Calculated properties

Mo-site K in amorphous MoN, arithmetic mean over sites / PBEsol on r²SCAN geometries (remark: not checked against measurements; a learned potential made the glass; other atoms move most in some hops; some hops don't start from their lowest state; only 1 site gave a value; sites were chosen for an easy hop of the host's atom) / migration barrier into a neighboring Mo vacancy: 0.48 eV
Mo-site Ag in amorphous Mo2C, arithmetic mean over sites / PBEsol on r²SCAN geometries (remark: not checked against measurements; a learned potential made the glass; only 2 sites gave a value; sites were chosen for an easy hop of the host's atom) / migration barrier into a neighboring Mo vacancy: 0.15 eV / activation energy offset from molybdenum self-diffusion by vacancy hopping (migration energy difference minus vacancy binding energy): -0.94 eV